a-InGaZnO (In:Ga:Zn = 4:1:1), In atom (neighbours O at 2.08, 2.08, 2.12, 2.13 and 2.34 Å; nearest metal In at 2.94 Å; 2.32 Å from the defect) at an O vacancy (charge +2; the missing O was bonded to 3 In; nearest metals In at 2.3 Å, In at 2.4 Å, In at 2.8 Å, In at 3.6 Å and In at 3.6 Å)
functional: r2SCAN
remark: not checked against measurements; a learned potential made the glass; includes a lasting rearrangement of the glass; without the cell's charged background, about 0.2 eV higher per unit of positive charge; with the core hole its sign may differ
initial-state In 1s binding energy relative to the average for indium in the defect-free film: 0.61 eV
In 1s binding energy shift in the initial-state approximation, relative to the same atom without the defect: 0.71 eV